First-principles data

Compound  Case  Method  Remark  Result
interstitial O near the interface of amorphous SiO2 on amorphous InGaZnO4  6.2 Å into the amorphous InGaZnO4 from interface 2, bonded to 1 In + 1 O + 1 Zn at charge +2, bonded to 2 Ga + 1 In + 1 Zn at charge -2  DFT-HSE06  one site in one model; a metastable level; the glass itself may hold the carrier; the defect moves or rebonds away from this site; this method missed its lab check  ε(0/-1) − E_VBM, a-InGaZnO4 2.44 eV; trap depth below the conduction band of amorphous InGaZnO4, 0/-1 transition 0.19 eV; ε(0/-1) − E_VBM, a-SiO2 3.62 eV; trap depth below the conduction band of amorphous SiO2, 0/-1 transition 3.85 eV
an O vacancy with added H near the interface of amorphous Al2O3 on amorphous InGaZnO4  2.0 Å into the amorphous Al2O3 from interface 1  DFT-HSE06  one site in one model; a metastable level; the passivant doesn't stay bonded at the defect; its depth differs with its charge; this method missed its lab check  ε(+2/+1) − E_VBM, a-InGaZnO4 1.87 eV
oxygen interstitial close to the amorphous HfO2/amorphous InGaZnO4 interface  0.5 Å into the amorphous HfO2 from interface 1, bonded to 1 Hf + 1 O + 1 Zn at charge 0, bonded to 1 Hf + 1 In + 1 Zn at charge -2  TASK  one site in one model; a metastable level in HSE06; includes a wider rearrangement of the stack; not converged with the cell's size; its depth differs with its charge; the same calculation in HSE06 missed its lab check  ε(-1/-2) − E_VBM, a-InGaZnO4 0.92 eV